Within DFT (r2SCAN), Sr2Pt3AuAs4 (P-4m2) is found to have a N(E$_{F}$) of 0.30 per eV per atom.